First-principles data

BiLiNa [Pmmn] by r2SCAN+rVV10 -> volume per atom 24.5 Å3/atom
NiCo$_{8}$ [I4/mmm] by DFT-r2SCAN -> volume per atom 10.8 Å3/atom